Simulation summary

[r2SCAN with HSE06 band edges] Cd2SnSiP4 (I-4), Si vacancy, in the growth that favours it most: formation energy at the VBM for charge state -2 = 4.99 eV, formation energy at the VBM for charge state -3 = 7.30 eV, formation energy at the VBM for charge state -4 = 9.12 eV